{"formula": "Pa3PuN7", "sg": "Cmcm", "xc": "HSE06 hybrid DFT", "calculated band gap [eV]": 1.70}